First-principles data

| compound | case | functional | remark | log10 of net reaction events per site per second at 150 °C, disregarding competing reactions | log10 of net reaction events per site per second at 250 °C, disregarding competing reactions | log10 of net reaction events per site per second at 350 °C, disregarding competing reactions |
|---|---|---|---|---|---|---|
| amorphous SiO$_{2}$ surface with an OH density of 4.1 nm⁻² | reaction Mo(cht)(CO)3 → Mo(cht)(CO)2* + CO (Mo(cht)(CO)3 = tricarbonyl(cycloheptatriene)molybdenum) at a full inhibitor layer of bis(dimethylamino)dimethylsilane (bound by SiMe2(NMe2)2 + H* → SiC4H12N* + C2H7N; 2.1 per nm²), less one molecule per cell,, cell footprint 1.45 nm², gas pressure set to 10 Pa | transition-state theory on optB88-vdW//r²SCAN+rVV10 | not checked against measurements; a lower path may exist; an unconfirmed saddle; one patch of a glass that a learned potential made; the reference layer relaxed to a lower form; the separated products may be too high; the slab has a lower form; with estimated vibrations | -12.5 | -9.9 | -8.2 |